Simulation summary

[DFT (r2SCAN)] Ag4SiSe4 (space group Cm), (010) surface, 8.8 Å film: conduction band minimum below the vacuum level = 5.16 eV
[DFT (r2SCAN)] Ba4O10Ru3 (space group Cmce), substitutional Fe impurity at the Ru site (Fe_Ru) (site 1 of 2), 1 in 6: unit-cell edge length a = 5.799 angstrom, unit-cell edge length b = 13.21 angstrom, unit cell dimension c = 13.05 angstrom, average distance from the impurity site to the 6 nearest atoms = 1.928 angstrom, atomic volume change ΔΩ/Ω_0 = -0.534 %
[DFT (r2SCAN)] As4Th3 (space group I-43d), substitutional Sn impurity at the As site (Sn_As), 1 in 16: unit-cell edge length a = 8.937 angstrom, average distance from the impurity site to the 9 nearest atoms = 3.218 angstrom, atomic volume change ΔΩ/Ω_0 = 1.078 %
[DFT-PBEsol] MgCdZnTe3 (space group Cm): calculated E_g (direct) = 1.308 eV
[r2SCAN+D3(BJ)] AgNbS4Ta (space group P3m1): calculated energy band gap = 0.00 eV
[DFT (LDA)] Mo2Se3Te (space group Pm): near-Fermi-level density of states (DOS, window half-width ≈ 0.4 eV) = 0.321 states/eV per atom
[rev-vdW-DF2] CMo6N7Nb2 (space group P3m1): near-Fermi-level density of states (DOS, window half-width ≈ 0.4 eV) = 0.321 states/eV per atom
[DFT (LDA)] stibnite Sb2S3 (space group Pnma), sheet, 1 layer: ionisation energy = 5.65 eV
[DFT-PBEsol] Ir3Y2Zr (10-10) (space group P63/mmc), 9.8 Å film: surface energy γ = 1.96 J/m^2
[revTPSS] Mg4Pd2Sn5 (space group P2/m), neutral Mg interstitial, 33-atom cell, from the pure elements (remark: doubtful: it includes the strain energy of another functional's geometry): E_f = 0.75 eV
[PET-OMat-S (machine-learned potential)] AsLaPt (11-20) (space group P-6m2), 4.3 Å film: surface energy γ = 1.05 J/m^2
[DFT-PBEsol] Fe6Ni5Pd (space group Cmmm), neutral O at an interstitial site (O_i), 36-atom cell: near-Fermi-level density of states (DOS, window half-width ≈ 0.4 eV) = 0.828 states/eV per atom, spin polarization near the Fermi level = -32.92 %, maximum site-projected spin moment = 2.665 μB